With HSE06+D3(BJ), we obtain for P₂Se₃ (No. 164) (with the lattice vectors of As₂Se₃) a calculated minimum direct band gap of 0.791 eV.

Calculations on Sc₃Co₂Ga (No. 123) with r²SCAN yield a volume of 16.7 Å³/atom.

With WC, we obtain for Cs₃K₂AuSb₂ (No. 166) ((0001) in-plane biaxial strain of +2.4%) a calculated energy band gap of 0.83 eV.

With SevenNet-0 (machine-learned potential), we obtain for LaTaO4 (Cmc21) (+1% uniaxial strain along [010]) an E_strained − E_unstrained of 0.405 meV/atom and a σ (uniaxial, tension positive) of 0.916 GPa.

With r²SCAN, we obtain for BaSrZn₂Si₂ (No. 164) a calculated energy band gap of 0.00 eV.

Calculations on Mo₂Co₃Cu (No. 187) with MACE-MPA-0 (machine-learned potential) yield a formation energy from the elements of 0.20 eV/atom.

With LDA, we obtain for Cd₂Sc₂O₅ (No. 160) an electron effective mass m* of 0.31 m_e.

With GGA-PBEsol, we obtain for Ta₃In (No. 223) (remark: without LO-TO splitting) a highest Γ-point phonon frequency of 207 cm⁻¹.

Calculations on K₂HfWO₆ (No. 225) with LAK yield a volume of 13.1 Å³/atom.

Calculations on HgGeS (No. 156) ((0001) in-plane biaxial strain of -1.2%) with LDA (remark: doubtful: it relaxed to a cell whose proportions differ from the given one's by over 8%) yield a lowest zone-centre optic mode frequency (negative when imaginary) of 25.96 cm⁻¹.

Calculations on Ba₂CdO₃ (No. 71) with DD-r2SCANH yield a calculated energy band gap of 3.73 eV.

Calculations on Ca₂Al₂Se₅ (No. 164) with r2SCAN+D3(BJ) yield a calculated energy band gap of 1.38 eV.